OsSr2H6 [Fm-3m] | r2SCAN | energy to give off H2 2.06 eV per molecule | mass that the first step gives off as H2 1.63 %
V4Ti2H13 [Amm2], species: H2, start: crystal | r2SCAN (remark: the crystal is unstable) | energy to give off H2 -1.40 eV per molecule
RhNa3H6 [P2_1/c] | r2SCAN (remark: the crystal is unstable) | energy to give off H2 1.31 eV per molecule
RuSr2H6 [Fm-3m] | r2SCAN | energy to give off H2 2.10 eV per molecule | mass that the first step gives off as H2 2.14 %